Calculated properties

In2GeS (space group I-42d), (110) surface, 4.2 Å film
functional: r2SCAN
surface energy: 0.4 J/m²

Sc2Ir6B (space group Fm-3m), (1 1 1)-oriented surface, 4.6 Å film
functional: PET-OMAD-S (machine-learned potential)
surface energy: 2.4 J/m²

Ba2MgAu (space group P4/mmm), (1 1 0)-oriented surface, 5.7 Å film
functional: r2SCAN
surface energy: 0.4 J/m²

Au2In (space group I4/mcm), (1 0 1)-oriented surface, 9.1 Å film
functional: HSE06
remark: doubtful: it includes the strain energy of another functional's geometry
surface energy: 0.7 J/m²

CaPt4Ge2 (space group P42/mnm), (0 0 1)-oriented surface, 5.9 Å film
functional: PBEsol
surface energy: 1.5 J/m²

Cr2Ag2SbS6 (space group C2/m), (0 1 0)-oriented surface, 16.1 Å film
functional: LDA
remark: doubtful: it includes the strain energy of another functional's geometry
surface energy: 0.7 J/m²

titanium aluminide (space group Pmma), (0 1 0)-oriented surface, 13.5 Å film
functional: HSE06
remark: doubtful: it includes the strain energy of another functional's geometry
surface energy: 1.6 J/m²

RhCu2 (space group P-3m1), (0001)-oriented surface, 6.3 Å film
functional: r2SCAN
surface energy: 1.8 J/m²

CuAuSn (space group F-43m), (110) surface, 6.4 Å film
functional: r2SCAN
surface energy: 0.8 J/m²

Fe4Ni (space group R-3m), (10-11)-oriented surface, 6.3 Å film
functional: PBEsol
surface energy: 3.1 J/m²

CuSnSb2 (space group I-42d), (1 1 0)-oriented surface, 4.3 Å film
functional: r2SCAN
surface energy: 0.5 J/m²

Nb3Rh (space group Fm-3m), (1 1 0)-oriented surface, 9.0 Å film
functional: LDA
remark: doubtful: it includes the strain energy of another functional's geometry
surface energy: 2.6 J/m²

MgTiAuAg (space group F-43m), (1 1 0)-oriented surface, 6.8 Å film
functional: HSE06
remark: doubtful: it includes the strain energy of another functional's geometry
surface energy: 1.3 J/m²

RhPt2Bi4 (space group C2/m), (0 0 1)-oriented surface, 18.2 Å film
functional: r²SCAN+D3(BJ)-ATM
remark: doubtful: it includes the strain energy of another functional's geometry
surface energy: 1.2 J/m²

CaPdGe (space group P21/c), (0 1 0)-oriented surface, 11.4 Å film
functional: LDA
remark: doubtful: it includes the strain energy of another functional's geometry
surface energy: 1.3 J/m²

Ti3Nb (space group Amm2), (0 1 0)-oriented surface, 6.3 Å film
functional: vdW-DF-cx
remark: doubtful: it includes the strain energy of another functional's geometry
surface energy: 2.3 J/m²

rock-salt tin arsenide, (1 1 0)-oriented surface, 12.1 Å film
functional: PBEsol
surface energy: 0.6 J/m²

Pb4SnSeTe4 (space group R-3m), (11-20)-oriented surface, 4.5 Å film
functional: PET-OMat-S (machine-learned potential)
surface energy: 0.2 J/m²

HfCo2B2 (space group I4/mmm), (1 0 0)-oriented surface, 6.8 Å film
functional: mBEEF
remark: doubtful: it includes the strain energy of another functional's geometry
surface energy: 3.4 J/m²

In3P2As (space group P63mc), (10-10)-oriented surface, 7.3 Å film
functional: PET-OMat-S (machine-learned potential)
surface energy: 0.5 J/m²

Hf2MnIn (space group P4/mmm), (1 1 0)-oriented surface, 6.6 Å film
functional: PET-OMat-S (machine-learned potential)
surface energy: 1.6 J/m²

Sc2PdCuAl4 (space group Amm2), (110) surface, 8.8 Å film
functional: r2SCAN
surface energy: 2.0 J/m²

Pb2SnSTe2 (space group P3m1), (11-20)-oriented surface, 11.0 Å film
functional: r2SCAN
surface energy: 0.3 J/m²

strontium (space group Im-3m), (1 1 1)-oriented surface, 13.5 Å film
functional: PET-OMAD-S (machine-learned potential)
surface energy: 0.4 J/m²